A C atom (in CH3O3S; bonded to 3 H and S) of the adsorbed product of the step OH* + MeSO3H → O3SMe* + H2O on hydroxylated MgO(111), with 13.1 bridging OH per nm² (coverage 1.09 per nm²) was studied in r2SCAN on r2SCAN+rVV10 geometries (remark: the product may have lower forms), where its Bader charge of C (ground state) equals -0.16 e, its Bader charge of C (with the core hole, counting its charge) equals -1.20 e and its adsorbate's gain of Bader electrons with the core hole (which overstates the charge transfer) equals 0.11.

Within ωB97M-V/SMD//B3LYP-D4, H3O⁺-assisted hydrolysis of Si(CH3)2F–OSiH3 (a cluster mimicking low-k organosilica) at the Si–O bond in water (3 additional explicit H₂O, etchant at 1 mol L⁻¹, associative reaction path) (remark: this method missed its lab check; a structure keeps a stray imaginary mode; probably too high, as the hydronium must stay beside the bond) is found to have a Gibbs energy of the intermediate relative to the separated reactants (adduct, 25 °C) of 80.0 kJ/mol and a Gibbs energy of the second transition state relative to the separated reactants (Si-O breaks, 25 °C) of 80.6 kJ/mol.

Within DFT-LDA, polar orthorhombic Hf0.5Zr0.5O2 whose cation sites are 12.5% Y and 6.25% Ti, with 3.12% of the O sites vacant to compensate (zero stress, single Hf13Zr13Y4Ti2O62 SQS, homogeneous polarization switching via Pbcm, O ions crossing the cation planes) (remark: not checked against measurements) is found to have a switching barrier of 149.2 meV per formula unit, an energy of the reversed state relative to the start, with the dopants left in place of 39.1 meV per formula unit and a spontaneous polarization (half the charge switched along c) of 71.1 μC/cm².

A Ga atom (bonded to 4 O at 1.80 to 1.92 Å) in a-InGaZnO (In:Ga:Zn = 1:1:2) (quenched, defect-free, sample ID 4) was studied in r2SCAN with semicore states (remark: such values missed their lab check; a learned potential made the glass), where its quadrupole coupling C_Q of ⁷¹Ga equals 18.4 MHz.

Interstitial oxygen at an extrinsic stacking fault (ESF) on the (111) plane of Si in Fd-3m (charge state 0, relative to its most stable bulk site) was studied in r2SCAN (VASP) (remark: not checked against measurements), where its site energy (0.0 Å from the fault's middle, beside 2 Si) equals 0.095 eV, its site energy (1.8 Å from the fault's middle, beside 2 Si) equals -0.005 eV and its site energy (3.1 Å from the fault's middle, beside 2 Si) equals -0.030 eV.

Ir deposition via IrF6(g) + 3/4 Si2H6(g) → Ir(s) + 3/2 SiF4(g) + 9/4 H2(g) was studied in r2SCAN+rVV10//rev-vdW-DF2 (remark: this method missed its lab check, putting depositions too far uphill), where its electronic reaction energy equals -14.30 eV, its reaction free energy with each gas at 1 bar (200 °C) equals -15.34 eV, its reaction free energy with each gas at 1 bar (300 °C) equals -15.54 eV and its reaction free energy with each gas at 1 bar (400 °C) equals -15.74 eV.

the gas-phase dissociative ionization e⁻ + n-C5H12 → nBu + CH3⁺ + 2 e⁻ (parent molecule: pentane) was studied in PBE0-D3(BJ)//ωB97X-D3(BJ), where its thermochemical threshold energy at 0 K equals 13.66 eV.

gaseous ZnBrI (name: bromoiodozinc) was studied in ωB97X-D3(BJ), where its Zn-Br distance equals 2.225 Å, its Zn-I distance equals 2.393 Å and its Br-Zn-I angle equals 180 degrees.

the gas-phase reaction Al(CH3)3 + HOSiH2OSiH2OH → Al(OSiH2OSiH2OH)(CH3)2 + CH4 (path: proton relay through the neighboring OH; second reactant: a molecular model of a pair of neighbouring silanols; surface modeled: silica) was studied in PBE0-D3(BJ)//ωB97X-D3(BJ) (remark: not checked against measurements; the direct proton transfer may be lower), where its activation enthalpy at 298 K (from separated reactants, singlet path) equals -41.4 kJ/mol.

Within rev-vdW-DF2, the reaction 5/4 Mo3Si(s) + MoF5(g) → 19/4 Mo(s) + 5/4 SiF4(g) (remark: this method missed its lab check, putting depositions too far uphill) is found to have an electronic reaction energy of -4.02 eV, a reaction free energy with each gas at 1 bar (200 °C) of -3.92 eV, a reaction free energy with each gas at 1 bar (300 °C) of -3.90 eV and a reaction free energy with each gas at 1 bar (400 °C) of -3.89 eV.

Within r2SCAN+rVV10, a shorted capacitor of tetragonal (P4mm) PbTiO3 (001) between Pt(001) electrodes (17 cation planes thick, ending in TiO2, fcc Pt strained to fit the film, abrupt single-domain model, with Zr in place of all the outermost cations at its top interface, polarized away from the top interface, planes counted from the interface that the polarization points away from) (remark: not checked against measurements) is found to have an out-of-plane polar cation-anion offset in cation plane 13 of 0.35 Å, an out-of-plane polar cation-anion offset in cation plane 14 of 0.48 Å, an out-of-plane polar cation-anion offset in cation plane 15 of 0.35 Å, an out-of-plane polar cation-anion offset in cation plane 16 of 0.44 Å and an out-of-plane polar cation-anion offset in cation plane 17 of 0.43 Å.

Within ωB97M-V//ωB97X-D3(BJ), the reaction HfOI2(g) → HfI2(g) + O(g) (remark: not checked against measurements; spin-contaminated) is found to have a bond dissociation energy at 0 K of 7.32 eV.

polar orthorhombic (Pca21) ZrO2 with Ba on 3.12% of the cation sites and compensating vacancies on 1.56% of the O sites (lattice-matched to the polar phase's (001) plane under +2% biaxial strain, own minimum-energy orientation, cation disorder from a single Zr31BaO63 SQS) was studied in HSE06 on r2SCAN+rVV10 geometries (remark: not checked against measurements), where its theoretical band gap (counting any defect levels) equals 5.29 eV.

Within GGA-PBEsol, Cl in an interstitial position (Cl_i) in Al3Sc intermetallic in Pm-3m (remark: not checked against measurements; a host atom left its site as it relaxed; may not be converged with the cell's size) is found to have a formation energy relative to that of Cl's most stable site (extreme Al-rich limit, where a native defect costs no energy) of 2.83 eV, a formation energy relative to that of Cl's most stable site (extreme Sc-rich limit, where a native defect costs no energy) of 2.59 eV and a formation energy relative to that of Cl's most stable site (chemical potentials midway between their two extremes) of 2.16 eV.

The ligand transfer F* + SiHCl(CH3)2 → Cl* + SiHF(CH3)2, which hands Cl to a top Zn atom (originally bonded to 4 F and 1 O) on fluorinated wz-ZnO(10-10), 11.9 F nm⁻² (1.34 nm² slab cell) was studied in r2SCAN+rVV10 (remark: the surface is metastable, as it has a lower form), where its zero-point correction to the activation barrier (from the adsorbed state) equals 0.00 eV, its zero-point correction to the transition-state energy (relative to the separated reactants) equals 0.02 eV, its zero-point correction to the adsorption energy before reaction equals 0.02 eV and its zero-point correction to the reaction energy (from the separated reactants to the separated products) equals 0.00 eV.

a free-standing (112) slab of tetragonal (P42/nmc) Hf0.5Zr0.5O2 with 8 cation layers (indexed using lattice parameters 3.6, 3.6 and 5.2 Å, Hf planes alternating with Zr planes, 3 additional peroxidic O per 37 Å² on each of the two surfaces) was studied in r2SCAN+rVV10 (remark: not checked against measurements; it may have no barrier to the lower form; only metastable), where its mean bond length of O bound to 3 cations (at the face with the lower vacuum level) equals 2.07 Å, its mean Bader charge of O bound to 3 cations (at the face with the lower vacuum level) equals -1.29 e, its mean bond length of peroxide O bound to 1 cation (at the face with the lower vacuum level) equals 2.01 Å, its mean Bader charge of peroxide O bound to 1 cation (at the face with the lower vacuum level) equals -0.55 e, its mean bond length of peroxide O bound to 2 cations (at the face with the lower vacuum level) equals 2.20 Å and its mean Bader charge of peroxide O bound to 2 cations (at the face with the lower vacuum level) equals -0.66 e.